{"compound": "Ca2NCl(11-20) slab", "space_group": "R-3m", "system": "5.4 Å thick film", "method": "r2SCAN+D3(BJ)-ATM", "electron affinity χ [eV]": 1.85}
{"compound": "InGaSe2", "space_group": "P-3m1", "system": "sheet, 1 layer", "method": "PBE+D3(BJ)", "mean NN distance [Å]": 2.572, "vertical height h between the lowest and highest atoms [Å]": 5.129, "a [Å]": 3.889}
{"compound": "Cd2SSe", "space_group": "P4/nmm", "method": "PET-OMat-S (machine-learned potential)", "E_f [eV per atom]": -0.49}
{"compound": "FePTe3", "space_group": "C2/m", "system": "2D sheet, layer number N = 1", "method": "RPBE", "remark": "doubtful", "electronic density of states near the Fermi level (within about 0.2 eV) [states/eV per atom]": 0.724}
{"compound": "HfTiC2", "space_group": "R-3m", "system": "point defect Ag_Ti, on 1 of 7 sublattice sites", "method": "LAK", "remark": "doubtful: it includes the strain energy of another functional's geometry", "ΔE_sub [eV]": 7.49}
{"compound": "Cs2NaSbCl6", "space_group": "P4/mmm", "method": "MACE-MPA-0 (machine-learned potential)", "atomic volume [Å^3/atom]": 33.4}
{"compound": "ZrTiC2", "space_group": "P4/mmm", "system": "(110) surface, 6.8 Å film", "method": "LDA", "remark": "doubtful: it includes the strain energy of another functional's geometry", "specific surface energy [J/m^2]": 1.89}
{"compound": "TiTaAlC", "space_group": "P-3m1", "system": "(11-20) surface, 7.7 Å film", "method": "r2SCAN", "electron work function [eV]": 3.52}
{"compound": "Mg2Sn2As3(11-20) slab", "space_group": "R3m", "system": "8.1 Å thick film", "method": "r2SCAN", "electron affinity χ [eV]": 3.74}
{"compound": "Sc5AlIn2N8", "space_group": "P2", "method": "r2SCAN", "calculated bandgap energy [eV]": 1.77}
{"compound": "Hf3Zr3C2N4", "space_group": "Pm", "method": "r2SCAN", "E_f [eV per atom]": -1.75}
{"compound": "BaCaF4", "space_group": "R-3m", "method": "PBE", "a [Å]": 4.208, "c [Å]": 20.29}
{"compound": "Au3CuIn2", "space_group": "P4mm", "system": "(110) surface, 10.0 Å film", "method": "r2SCAN+D4", "electronic density of states near the Fermi level (within about 0.2 eV) [states/eV per atom]": 0.319}
{"compound": "Al3GaO6", "space_group": "Cm", "method": "PBEsol", "mixing energy relative to Al2O3 and Ga2O3 in the C2/m structure [meV/atom]": -3.293}
{"compound": "delta-AuSn(10-10) slab", "space_group": "P63/mmc", "system": "15.0 Å thick film", "method": "PBE", "remark": "doubtful: it includes the strain energy of another functional's geometry", "specific surface energy [J/m^2]": 0.53}
{"compound": "ZnAuGe2(010) slab", "space_group": "Pmn21", "system": "13.0 Å thick film", "method": "PBE", "electron work function [eV]": 4.27}
{"compound": "LaPdGa3(100) slab", "space_group": "I-4m2", "system": "4.2 Å thick film", "method": "MACE-MPA-0 (machine-learned potential)", "specific surface energy [J/m^2]": 0.94}
{"compound": "CdMnSSe", "space_group": "R3m", "method": "SevenNet-l3i5 (machine-learned potential)", "remark": "not the ground state; without LO-TO splitting", "ω_max(Γ) [cm⁻¹]": 199}
{"compound": "rock-salt SiC", "space_group": "Fm-3m", "system": "(001) surface, 12.2 Å film", "method": "PBE+D3", "electronic density of states near the Fermi level (within about 0.2 eV) [states/eV per atom]": 0.241}
{"compound": "ferroelectric LiTaO3", "space_group": "R3c", "system": "(11-20) surface, 10.4 Å film", "method": "SevenNet-l3i5 (machine-learned potential)", "specific surface energy [J/m^2]": 1.12}
{"compound": "HfNbCN(11-20) slab", "space_group": "R3m", "system": "4.8 Å thick film", "method": "r2SCAN", "electron work function [eV]": 3.62}
{"compound": "Mg4Ag3Au", "space_group": "Im-3m", "method": "PBE+D4", "B_0 [GPa]": 74}
{"compound": "TiMoS2Se2", "space_group": "P-6m2", "system": "neutral point defect Mo_Ti, 24-atom simulation cell", "method": "PBE+D3(BJ)", "electronic density of states near the Fermi level (within about 0.4 eV) [states/eV per atom]": 0.433}
{"compound": "SnHfGe2", "space_group": "R3m", "system": "point defect Ga_Hf, on 1 of 7 sublattice sites", "method": "PBE", "a [Å]": 4.298, "c [Å]": 21.77, "average distance from the impurity site to the 4 nearest atoms [Å]": 2.538, "volumetric strain based on volume per atom [%]": -1.619}